Simulation summary

- shorted metal-ferroelectric-metal structure of Pca2_1 HfO2(001) with Au(111) as top and bottom electrodes, 8 cation planes thick, fcc Au strained to fit the film, abrupt single-domain model, polarization counted from cubic fluorite: RPBE on r2SCAN+rVV10 geometries (remark: the same calculation in r2SCAN+rVV10 missed its lab check; an electrode reconstructed; includes any change in the interface's bonding) change in the electron barrier on polarization switching (pointing away from the electrode minus toward it) 0.00 eV